Simulation summary

r²SCAN run on amorphous InGaZnO4 of low density (5.24 g/cm³), O atom (bonded to 1 In and 2 Ga; 3.68 Å from the defect) at interstitial H (charge -1; as H on metal; nearest metals Ga at 1.6 Å, Ga at 1.8 Å, Ga at 2.6 Å, Zn at 2.7 Å and Zn at 3.4 Å) (remark: such values missed their lab check; a learned potential made the glass; usually not the lowest form at this charge) finished: NQCC C_Q for ¹⁷O = 3.19 MHz, electric field gradient asymmetry parameter = 0.22
r²SCAN with semicore states run on In-Ga-Zn oxide (amorphous, 2:3:1 metal atomic ratio), O atom (bonded to 1 In, 1 Ga and 1 Zn at 1.84 to 2.04 Å), melt-quench model no. 1, without defects (remark: such values missed their lab check; a learned potential made the glass) finished: NQCC C_Q for ¹⁷O = 5.23 MHz
r²SCAN run on In-Ga-Zn oxide (amorphous, 1:1:2 metal atomic ratio), O atom (bonded to 1 In, 1 Ga and 1 Zn; 3.19 Å from the defect) at an O vacancy (charge +2; the missing O was bonded to 1 In and 2 Ga; nearest metals In at 2.2 Å, Ga at 3.0 Å, Ga at 3.0 Å, Zn at 3.1 Å and Ga at 3.4 Å) (remark: such values missed their lab check; a learned potential made the glass) finished: NQCC C_Q for ¹⁷O = 5.88 MHz, electric field gradient asymmetry parameter = 0.02
HSE06 on r²SCAN geometries run on In-Ga-Zn oxide (amorphous, 2:1:2 metal atomic ratio), O atom (bonded to 1 Ga and 2 Zn; 3.53 Å from the defect) at an O vacancy (charge 0; the missing O was bonded to 1 In, 1 Ga and 2 Zn; nearest metals Zn at 1.5 Å, Ga at 1.7 Å, In at 1.9 Å, Zn at 2.6 Å and Zn at 3.6 Å) (remark: such values missed their lab check; a learned potential made the glass) finished: NQCC C_Q for ¹⁷O = 4.47 MHz
LAK on r²SCAN geometries run on In-Ga-Zn oxide (amorphous, 10:1:1 metal atomic ratio), O atom (bonded to 4 In; 3.68 Å from the defect) at an O vacancy holding one H (charge +1; as H on metal; the missing O was bonded to 4 In; nearest metals In at 2.2 Å, In at 2.2 Å, In at 2.3 Å, In at 2.3 Å and In at 3.4 Å) (remark: such values missed their lab check; a learned potential made the glass) finished: NQCC C_Q for ¹⁷O = 2.59 MHz
HSE06 on r²SCAN geometries run on In-Ga-Zn oxide (amorphous, 5:1:6 metal atomic ratio), O atom (bonded to 1 In and 3 Zn; 3.85 Å from the defect) at interstitial H (charge +1; as a hydroxyl; nearest metals Zn at 2.4 Å, Zn at 2.5 Å, In at 2.5 Å, Zn at 2.5 Å and Ga at 2.6 Å) (remark: such values missed their lab check; a learned potential made the glass) finished: NQCC C_Q for ¹⁷O = -1.97 MHz
r²SCAN run on amorphous-phase Ga2O3, O atom (bonded to 3 Ga; 3.53 Å from the defect) at an O vacancy (charge 0; the missing O was bonded to 3 Ga; nearest metals Ga at 1.5 Å, Ga at 1.6 Å, Ga at 2.5 Å, Ga at 3.3 Å and Ga at 3.3 Å) (remark: such values missed their lab check; a learned potential made the glass) finished: NQCC C_Q for ¹⁷O = -5.26 MHz, electric field gradient asymmetry parameter = 0.70
r²SCAN run on In-Ga-Zn oxide (amorphous, 4:2:3 metal atomic ratio), O atom (bonded to 2 In and 1 Zn; 4.00 Å from the defect) at interstitial H (charge -1; as a hydroxyl; nearest metals In at 2.3 Å, Zn at 2.5 Å, In at 2.6 Å, Zn at 2.8 Å and In at 2.9 Å) (remark: such values missed their lab check; a learned potential made the glass; metals trap two of the electrons, and in HSE06 such forms are almost never as stable as charge +1; includes a lasting rearrangement of the glass) finished: NQCC C_Q for ¹⁷O = -2.53 MHz, electric field gradient asymmetry parameter = 0.85